{"formula": "Al2O3-covered Al0.25Ga0.75N(0001)", "case": "Al atom (bonded to 5 O at 1.78 to 1.96 Å; bonded to the added O; 1.7 Å into the amorphous Al2O3 from the interface at the Ga face (0001) of Al0.25Ga0.75N) at a Ga dangling bond (backed by three N) with added OH (charge 0; 0.3 Å into the amorphous Al2O3 from the interface at the Ga face (0001) of Al0.25Ga0.75N) in a stack", "xc": "PBEsol ΔSCF on HSE06 geometries", "remark": "atoms' shifts narrowly missed their lab check; one small model of the interface; the glass has partly ordered; the frozen core made Al's shifts 12% off in test molecules; includes this model's interface dipole", "Al 2p XPS peak shift towards higher binding energy from the mean peak position inside defect-free Al0.25Ga0.75N [eV]": 1.01, "Al 2p binding energy shift due to initial-state effects, relative to the line averaged over the Al0.25Ga0.75N interior before the defect is introduced [eV]": 0.37, "screening part of ΔBE(Al 2p) vs. avg. BE inside defect-free Al0.25Ga0.75N [eV]": 0.64}
{"formula": "wurtzite AlN", "case": "vacant N site neighboring a Sc dopant on an Al site, charge +3, atom: Al with 4 N at 1.82 to 2.14 Å and 3 Al at 2.61 to 2.62 Å, 2.7 Å from the defect", "xc": "r²SCAN ΔSCF", "remark": "such values missed their lab check, which had only other elements", "Al 2p XPS chemical shift relative to the defect-free host [eV]": 1.73, "initial-state Al 2p binding-energy shift with respect to the pristine crystal [eV]": 1.75, "screening contribution to the Al 2p binding-energy shift with respect to the pristine crystal [eV]": -0.02}
{"formula": "pseudomorphic Al0.25Ga0.75As/GaAs(001)", "case": "Al atom (bonded to 4 As at 2.44 to 2.47 Å; 3.2 Å from the defect's centre; 3.5 Å into the Al0.25Ga0.75As from the interface) at interstitial H (charge +1; 5.6 Å into the Al0.25Ga0.75As from the interface) in a stack", "xc": "HSE06 ΔSCF", "remark": "atoms' shifts narrowly missed their lab check; one small model of the interface; the alloy is an ordered stand-in; the frozen core made Al's shifts 12% off in test molecules", "Al 2p binding energy shift with respect to the same atom without the defect [eV]": 0.32}
{"formula": "monoclinic ZrO2", "case": "C dopant on an O site neighboring an Al dopant on a Zr site, charge +3, on the O site with 3 Zr at 2.05 to 2.16 Å, atom: Al with 4 O at 1.81 to 1.91 Å and 1 C at 1.94 Å, part of the defect", "xc": "PBEsol ΔSCF on r²SCAN geometries", "remark": "such values missed their lab check, which had only other elements", "Al 2p core-level binding energy shift relative to substitutional Al on the Zr site in charge state -1 [eV]": -0.11}
{"formula": "Si3N4 on polar-face Al0.25Ga0.75N", "case": "Al atom (bonded to 4 N at 1.88 to 1.91 Å; 4.5 Å from the defect's centre; 5.8 Å into the Al0.25Ga0.75N from the interface at the metal face (0001) of Al0.25Ga0.75N) at interstitial H (charge +1; 3.9 Å into the Al0.25Ga0.75N from the interface at the metal face (0001) of Al0.25Ga0.75N) in a stack", "xc": "PBEsol ΔSCF on HSE06 geometries", "remark": "atoms' shifts narrowly missed their lab check; one small model of the interface; the frozen core made Al's shifts 12% off in test molecules", "Al 2p XPS peak shift towards higher binding energy from the mean peak position inside defect-free Al0.25Ga0.75N [eV]": 0.23, "Al 2p binding energy shift due to initial-state effects, relative to the line averaged over the Al0.25Ga0.75N interior before the defect is introduced [eV]": 0.26, "screening part of ΔBE(Al 2p) vs. avg. BE inside defect-free Al0.25Ga0.75N [eV]": -0.03}
{"formula": "a-Al2O3/a-In3GaZn2O8 stack", "case": "Al atom (bonded to 4 O at 1.75 to 1.91 Å and 1 F at 1.87 Å; bonded to the added F; 2.2 Å into the amorphous Al2O3 from the interface) at an O vacancy with added F (charge +1; 1.8 Å into the amorphous Al2O3 from the interface) in a stack", "xc": "PBEsol ΔSCF on HSE06 geometries", "remark": "atoms' shifts narrowly missed their lab check; one small model of the interface; includes a wider rearrangement of the stack; the frozen core made Al's shifts 12% off in test molecules", "Al 2p binding energy shift with respect to the same atom without the defect [eV]": 0.73, "initial-state contribution to the Al 2p core-level shift relative to the same atom without the defect [eV]": 0.68, "screening part of the defect-induced Al 2p core-level shift (same atom, with vs. without the defect) [eV]": 0.05}
{"formula": "a-Al2O3/a-SiO2 stack", "case": "Al atom (bonded to 4 O at 1.71 to 1.86 Å; 2.8 Å from the defect's centre; 0.7 Å into the amorphous Al2O3 from the interface) at an O vacancy (charge +2; 0.5 Å into the amorphous Al2O3 from the interface) in a stack", "xc": "PBEsol ΔSCF on HSE06 geometries", "remark": "atoms' shifts narrowly missed their lab check; one small model of the interface; includes a wider rearrangement of the stack; the frozen core made Al's shifts 12% off in test molecules", "Al 2p core-electron binding energy shift (ΔCEBE), zeroed at the interior average of the amorphous Al2O3 film without the defect [eV]": 1.26, "initial-state part of ΔE_B(Al 2p) w.r.t. the mean E_B of interior sites in amorphous Al2O3 with the defect absent [eV]": 1.10, "final-state term in ΔE_B(Al 2p), taking the interior mean of the defect-free amorphous Al2O3 as zero [eV]": 0.16}
{"formula": "amorphous Al2O3 on monolayer MoS2", "case": "Al atom (bonded to 3 O at 1.68 to 1.81 Å and 1 S at 2.41 Å; bonded to the added S; 2.0 Å into the amorphous Al2O3 from the interface) at S on O's site (charge +2; 0.6 Å into the amorphous Al2O3 from the interface) in a stack", "xc": "r²SCAN ΔSCF on HSE06+D3(BJ) geometries", "remark": "atoms' shifts narrowly missed their lab check; one small model of the interface; includes a wider rearrangement of the stack; atoms move off their sites; the frozen core made Al's shifts 12% off in test molecules", "Al 2p binding energy shift with respect to the same atom without the defect [eV]": 0.93}
{"formula": "a-HfO2/a-Al2O3 stack", "case": "Al atom (bonded to 4 O at 1.72 to 1.93 Å; 2.7 Å from the defect's centre; 5.1 Å into the amorphous Al2O3 from the other interface) at an O vacancy (charge +2; 4.2 Å into the amorphous Al2O3 from the interface) in a stack", "xc": "HSE06 ΔSCF", "remark": "atoms' shifts narrowly missed their lab check; one small model of the interface; includes a wider rearrangement of the stack; the frozen core made Al's shifts 12% off in test molecules", "Al 2p binding energy shift with respect to the same atom without the defect [eV]": 1.04}